DFT results

Crystal & Space group & System & Method & Result & experimental value \\
\hline
SC16 gallium arsenide & Pa$\bar{3}$ & - & PET-OMat-S+D3(BJ) (machine-learned potential) & empirical Vickers hardness estimate 5.914 GPa; longitudinal sound speed in the polycrystalline material 4.508 km s⁻¹; shear sound speed (polycrystalline) 2.617 km s⁻¹; θ$_{D}$^el 313.4 K & GaAs (F-43m): Knoop hardness 750 kgf/mm², or 7.35 GPa (300 K), longitudinal speed of sound 5.15 km/s (acoustic velocity for backward Brillouin scattering), transverse speed of sound 3.35 km/s (single crystal, 300 K, piezoelectrically active shear mode), Debye temperature 344 K (0 K) \\
HfSn$_{2}$SiO$_{8}$ & P2/m & in the HfTi$_{2}$SiO$_{8}$ lattice & GGA-PBEsol & mean nearest-neighbour distance 1.901 Å; avg. NN distance at the Sn site (6 neighbors) 2.005 Å & - \\
Mn$_{3}$FeSi$_{4}$ & R3 & uniaxially strained by +2% along [0001] & GGA-PBE & avg. transverse strain ε$_{T}$ -0.442 % & - \\
KScTi$_{2}$O$_{6}$ & Pmm2 & - & MACE-MPA-0 (machine-learned potential) & average volume per atom 13.0 Å³ per atom & - \\